Computed values

A C atom (in C3H7ClSi; bonded to 2 H and 2 C) of reacted Si(nPr)Cl3 (split into C3H7ClSi (on O and Ru) and 2 × Cl (on Ru)) on Ru(0001) with one hcp-bound O atom per four top-layer Ru atoms (2×2 periodicity) (coverage 0.99 per nm²) was studied in PBEsol ΔSCF on r2SCAN+rVV10 geometries (remark: its lab check passed, but had no case like this; other products may be lower), where its binding energy E_b of the carbon 1s level with respect to the Fermi energy after calibration to one experimental line equals 284.44 eV.

Within harmonic transition-state theory on rev-vdW-DF2, the reaction MoO(NH3)Cl4* → MoO(NH3)Cl3* + Cl* on Mo/N-terminated β-Mo2N(001) (remark: this method missed its lab check on barriers) is found to have a log10 k_fwd (s⁻¹) at 200 °C of 6.5, a log10 k_fwd (s⁻¹) at 300 °C of 7.4, a log10 k_fwd (s⁻¹) at 400 °C of 8.1 and a log10(k_rev/s⁻¹) at 300 °C, per site at unit coverages of -13.3.

Within ωB97X-D3(BJ), gaseous RhCp(C2Me2)(CO)⁺ (doublet, cation of: (2-butyne)(carbonyl)(cyclopentadienyl)rhodium) is found to have a Rh partial atomic charge (Hirshfeld) of 0.38 e, a total Hirshfeld charge of the cyclopentadienyl group of 0.27 e, a Hirshfeld charge on the 2-butyne ligand of 0.25 e, a Hirshfeld charge of the carbonyl ligand of 0.09 e, a Hirshfeld spin population on the Rh atom of 0.59 and a Hirshfeld spin on Cp of 0.28.

Within r2SCAN molecular dynamics, the recoil ejection of Br from the surface of H-terminated Si(111) (initially one H per surface Si) with 5.2 H atoms per nm² replaced by Br (kick along the outward normal to the Br atom, which has 1 Br-Si bond to the surface and is outermost, 1.15 nm² cell at 0 K) (remark: this method missed its lab check on differences between elements' cohesive energies; from the kinematics of one elastic head-on hit from behind, so not a sputtering threshold) is found to have a minimum incident He ion energy to reach the recoil threshold of 25.6 eV, a minimum incident Ne ion energy to reach the recoil threshold of 7.22 eV, a minimum incident Ar ion energy to reach the recoil threshold of 5.23 eV, a minimum incident Kr ion energy to reach the recoil threshold of 4.65 eV, a minimum incident Xe ion energy to reach the recoil threshold of 4.94 eV and a lowest primary electron energy able to impart the threshold recoil of 148 keV.

Within LDA, ZrO₂ (polar orthorhombic Pca2₁) doped with Sr on 3.12% of the cation sublattice and charge-balanced by vacancies on 1.56% of O sites ((111) film at +1% biaxial strain, one quasi-random Zr31SrO63 cell, single domain, axis 1 the long one and 3 along the polarization as counted from fluorite) (remark: not checked against measurements) is found to have a C11 of 358 GPa, a C22 of 366 GPa, a C33 of 360 GPa, a C23 of 123 GPa, a C13 of 117 GPa and a C12 of 146 GPa.

the loss of one H atom from adsorbed Hf(NH)Cl₃ to the Hf/N-terminated HfN(100) surface, leaving HfNCl₃* and H* was studied in r2SCAN+rVV10//rev-vdW-DF2 (remark: this method puts whole depositions too far uphill; the program warned about an electronic state), where its reaction energy at infinite separation of the adsorbed species equals 0.14 eV.

Within r2SCAN ΔSCF, an O atom (neighbours Zn at 2.08 Å (which has 4 O), In at 2.16 Å (5 O), In at 2.17 Å (3 O), In at 2.28 Å (6 O); 3.81 Å from the defect) at an O vacancy holding one H (charge -1; as H on metal; the missing O was bonded to 2 In, 1 Ga and 1 Zn; nearest metals Zn at 1.8 Å, Ga at 1.9 Å, In at 2.0 Å, In at 2.6 Å and In at 3.8 Å) in amorphous InGaZnO4 of low density (5.24 g/cm³) (remark: not checked against measurements; a learned potential made the glass; it may ionize in a larger cell; metals trap two of the electrons, and in HSE06 such forms are almost never as stable as charge +1; without the cell's charged background, about 0.2 eV higher per unit of positive charge) is found to have an O 1s core-level shift (CLS) from the mean O binding energy in the pristine film of -0.85 eV.

Within optB88-vdW//r2SCAN+rVV10, the reaction [C5H9O2]* + Ru(tmm)(CO)3 → [C5H9O2]Ru(tmm)(CO)2* + CO (Ru(tmm)(CO)3 = tricarbonyl(trimethylenemethane)ruthenium) at a full inhibitor layer of pivalic acid (bound by tBuCOOH + OH* → C5H9O2* + H2O; 2.8 per nm²), less one molecule per cell, on amorphous SiO₂ with 4.1 OH/nm² (1.45 nm² cell) (remark: not checked against measurements; an unconfirmed saddle; one patch of a glass that a learned potential made; the slab has a lower form) is found to have a transition-state level, with the zero of energy at the separated reactants of 0.79 eV and an activation barrier from the adsorbed state of 1.76 eV.

Within LAK on r2SCAN geometries, 3C-SiC (F-43m) with Sb on 1.56% of the C sites (7.6×10²⁰ cm⁻³) (periodic array of neutral dopants, at the undoped r2SCAN lattice, no spin-orbit coupling) (remark: not checked against measurements) is found to have a doping-induced conduction band edge shift (aligned at the host cores) of -0.109 eV, a spectral weight P_Km(k) of the conduction band edge state of 98 % and a Sb-projected weight of the conduction-band edge of 2.6 %.

the reaction Mo(PhMe)2* + O* → Mo(cyclo[C(CH2)CHCHCHCHCH])(PhMe)* + OH* on Mo(110) was studied in RPBE//rev-vdW-DF2, where its activation barrier from reactants adsorbed at infinite separation equals 1.37 eV.

Within rev-vdW-DF2//r2SCAN+rVV10, the reaction HF(g) → F(surface) + 1/2 H2(g) on AlN(10-10) + 13.0 F/nm² (adsorbed on the bare surface) (0.93 nm² cell) (remark: not checked against measurements; a rebuilt layer, which a real surface needn't reach; not fully relaxed) is found to have an average ΔE of reaction over the coverage range from zero to the present coverage of -1.16 eV.

Within scalar-relativistic LDA, a two-atom system of uncharged Zn and Pd in free space (lowest electronic state found, relative to the separate atoms) (remark: not checked against measurements) is found to have a pair potential V(r) at r = 0.3 Å of 8644.0 eV, a pair potential V(r) at r = 0.35 Å of 5794.6 eV, a pair potential V(r) at r = 0.4 Å of 4020.0 eV, a pair potential V(r) at r = 0.45 Å of 2895.7 eV, a pair potential V(r) at r = 0.5 Å of 2094.6 eV and a pair potential V(r) at r = 0.6 Å of 1091.4 eV.